r2SCAN run on Rb3HgO5P in Cm finished: heat of formation = -1.85 eV per atom